orthorhombic HfO6Ti2 in C222; PBEsol0; calculated direct band gap 6.154 eV
tetragonal N2NbV in P4/mmm; hybrid DFT (HSE06); largest atomic spin magnetic moment 1.862 Bohr magnetons
FeSe, atomically thin sheet; DFT-PBEsol (remark: doubtful); D(E) averaged from about 0.2 eV below to about 0.2 eV above E_F 0.700 states/eV per atom
bcc Mo; WC; N(E_F) 0.604 states/eV per atom; mean magnitude of the group velocity on the Fermi surface 7.977 10⁵ m/s
GeWO5 in I4mm, at 1.5 GPa; revPBE; calculated direct band gap 2.410 eV
SiC in P-6m2; r2SCAN+D3(BJ); D(E) averaged from about 0.2 eV below to about 0.2 eV above E_F 0.257 states/eV per atom; mean magnitude of the group velocity on the Fermi surface 11.44 10⁵ m/s; relative total energy (R3m phase taken as zero) 1456 meV/atom
cubic AgCl6Cs2La in Fm-3m; PBE0@PBE; calculated band gap E_g 6.03 eV
orthorhombic O5TaV in Cmcm, on the lattice of TaNbO5; DFT (r2SCAN) (remark: doubtful); directionally averaged hole effective mass (harmonic mean) 1.593 m₀
Re2S3Se3W, atomically thin sheet, -2% biaxial strain in its plane; DFT-PBEsol; average nearest-neighbor distance 2.411 angstrom; geometric thickness (center to center of the outermost atoms) 3.508 angstrom; shortest center-to-vertex distance in the W coordination polyhedron 2.414 angstrom; distance from W to its farthest first-shell neighbor 2.548 angstrom
CuAu-type In0.5Ga0.5P; PBE+D3(BJ); directionally averaged hole effective mass (harmonic mean) 0.167 m₀
orthorhombic ordered Ge0.75Si0.25O2 in Immm; DFT-PBE; D_calc 5.556 g/cc; average nearest-neighbor distance 1.856 angstrom; a-axis length 6.244 angstrom; unit cell dimension b 6.277 angstrom; c-axis length 11.41 angstrom
orthorhombic Hf2O8SnZr in Cmmm, at 6 GPa; DFT-PBE; electron effective mass 0.62 m₀
rhombohedral Fe3Y in R-3m, +1.6% biaxial strain in the (0001) plane; MACE-MPA-0 (machine-learned potential); average volume per atom 15.9 Å³ per atom
wurtzite AlN in P6_3mc, +0.8% biaxial strain in the (10-10) plane; DFT (LDA); one-third of the trace of the high-frequency dielectric tensor 4.553; vs experiment: unstrained AlN (P63mc): electronic permittivity = 4.6
monoclinic AgAsHgS3 in Cc; DFT (LDA); electron effective mass 0.79 m₀
CuAl2-type BMo2, -1% biaxial strain in the (001) plane; WC; D(E) averaged from about 0.2 eV below to about 0.2 eV above E_F 0.690 states/eV per atom
monoclinic Al3In2N7Sc2 in Cm; PW91; calculated band gap E_g 2.30 eV
Ba3ZrTi2O9 in P4/mmm; DFT-PBEsol (remark: doubtful); directionally averaged hole effective mass (harmonic mean) 1.253 m₀
trigonal As2In3P in P3m1, +2% uniaxial strain along [0001]; DFT-PBE; a-axis length 4.303 angstrom; c-axis length 10.80 angstrom; D_calc 5.033 g/cc; average nearest-neighbor distance 2.641 angstrom; shortest center-to-vertex distance in the As coordination polyhedron 2.665 angstrom; distance from As to its farthest first-shell neighbor 2.708 angstrom
GeSiO4 in I-4, +0.75% biaxial strain in the (110) plane; DFT-PBE; c-axis length 7.574 angstrom; D_calc 2.838 g/cc; average nearest-neighbor distance 1.668 angstrom; shortest center-to-vertex distance in the Ge coordination polyhedron 1.771 angstrom; distance from Ge to its farthest first-shell neighbor 1.771 angstrom; (110) out-of-plane strain -0.457 %
CuAu-ordered GaAs0.5Sb0.5 in P-4m2; DFT (r2SCAN); average volume per atom 25.7 Å³ per atom
rhombohedral AlInO3 in R3c; RPBE (remark: doubtful: it includes the strain energy of another functional's geometry); formation energy per atom -2.01 eV per atom
LaTiSc2O6 in P-3m1; SevenNet-0 (machine-learned potential); bulk modulus 140 GPa
ordered Ge0.5Sn0.5SSe, atomically thin sheet; DFT-PBE (remark: doubtful: the gap is so narrow that the bands may be inverted); directionally averaged hole effective mass (harmonic mean) 0.416 m₀
Pb2TiSnO6 in Fm-3m, +2% uniaxial strain along [110]; DFT-PBEsol; strain energy 1.874 meV/atom; uniaxial stress (tension positive) 2.872 GPa
rhombohedral ordered AlP0.5As0.5 in R3m, -1.5% uniaxial strain along [11-20]; SevenNet-l3i5+D3(BJ) (machine-learned potential) (remark: without LO-TO splitting); ω_max(Γ) 423 cm-1
Sn3As4 in I-43d; HSEsol (remark: doubtful: the step to a band edge, which was taken from another method's bands, may not hold here); calculated band gap E_g 0.49 eV
rhombohedral Bi2CoIn2Ni in R3m, +0.75% uniaxial strain along [0001]; DFT-PBEsol; a-axis length 4.417 angstrom; c-axis length 22.39 angstrom; D_calc 10.08 g/cc; average nearest-neighbor distance 2.669 angstrom; shortest center-to-vertex distance in the Ni coordination polyhedron 2.664 angstrom; distance from Ni to its farthest first-shell neighbor 2.963 angstrom
hexagonal CIn2O in P-6m2; DFT-PBEsol; average volume per atom 15.3 Å³ per atom
trigonal HfSe6SnV in P3m1, on the lattice of VSnPtSe6; DFT-PBE; D(E) averaged from about 0.2 eV below to about 0.2 eV above E_F 0.350 states/eV per atom; spin polarisation near the Fermi level 69.67 %; largest atomic spin magnetic moment 1.895 Bohr magnetons
tetragonal AlAs2In2P in I-4m2; DFT (LDA); bulk modulus 68 GPa
tetragonal Ba2NbO6Sc in P4/mmm; SevenNet-0+D3(BJ) (machine-learned potential); average volume per atom 14.3 Å³ per atom